the study of a defect (r2SCAN+rVV10, against HSE06's band edges, with one trapped carrier's self-interaction removed) run on RbGaS2 in C2/c, No. 15, substitutional zinc impurity at the gallium site (Zn_Ga) finished: peak energy of the acceptor's emission = 1.70 eV, defect's formation energy in mid-gap, under the growth that favours it = -0.01 eV
r2SCAN+rVV10, against HSE06's band edges run on Cs2MgHg2S4 in Ibam, P on S's site finished: peak energy of the acceptor's emission = 1.37 eV, defect's classical barrier to capture = 0.63 eV
the study of a defect (r2SCAN+rVV10, against HSE06's band edges) run on CrO3 in Ama2, P on Cr's site finished: peak energy of the acceptor's emission = 1.54 eV
the study of a defect (r2SCAN+rVV10, against HSE06's band edges, with one trapped carrier's self-interaction removed) run on AgCuGaBS4 in P2221, P on S's site finished: peak energy of the acceptor's emission = 2.20 eV, defect's formation energy in mid-gap, under the growth that favours it = 0.88 eV